Computed values

Compound; Theory; Spacing [Å]
Cu(111)–Y₂O₃(110) interface; r²SCAN+rVV10; 2.12
Ga(010)–polar orthorhombic hafnia-type ZrO₂(100) interface; r²SCAN+rVV10; 1.69
Pt(111)–rutile-type TiO₂(110) interface; r²SCAN+rVV10; 1.99
Ru(0001) on BaSO4(100) (baryte structure); r²SCAN+rVV10; 2.18
Pt(001)–Ta₂O₅(110) interface; r²SCAN+rVV10; 2.13
Rh(111)–tetragonal zirconia-type HfO₂(101) interface; r²SCAN+rVV10; 2.02
Cu(001)–Zr-terminated SrZrO₃(010) interface; r²SCAN+rVV10; 1.90
Pd(111)–Hf-terminated SrHfO₃(010) interface; r²SCAN+rVV10; 2.13
Cr(110)–Sc₂O₃(110) interface; r²SCAN+rVV10; 1.45
Mo(110) on Sr2TiO4(001) (K2NiF4 structure); r²SCAN+rVV10; 2.44
Ir(111)–MgCO₃(101̄4) interface; r²SCAN+rVV10; 2.40
Pb(111) on BaWO4(001) (scheelite structure); r²SCAN+rVV10; 2.97
Li(110)–Hf-terminated SrHfO₃(101) interface; r²SCAN+rVV10; 1.77
AgMg(110) on YF3(010) (β-YF3 structure); r²SCAN+rVV10; 2.35
Pt(001)–SnO₂(110) interface; r²SCAN+rVV10; 1.57
Cu(001)–corundum-type Al₂O₃(0001) interface; r²SCAN+rVV10; 1.99